tetragonal Li3PS4 (I-42m, #121) | HSE06 | theoretical minimum direct energy gap 4.04 eV
monoclinic manganese carbide (Mn5C2) (C2/c, #15) | r2SCAN | crystallographic density D_x 6.85 g/cc | energy relative to competing phases 78 meV/atom | cohesive energy 4.48 eV/atom | DOS at E_F 0.37 per eV per atom; vs measured: density = 7.36 g/cm³ (X-ray)
BaYCo2O5 (P4/mmm) | r2SCAN+U | largest atomic magnetic moment 2.22 μB | spontaneous magnetization 0.00 T | absolute value of the spin polarization at E_F 0.0 % | energy advantage of parallel spin alignment over the best alternative arrangement -32 meV per magnetic atom
Cs2AgH3 (C2/m) | r2SCAN | net magnetic moment μ 0.0 μ_B/atom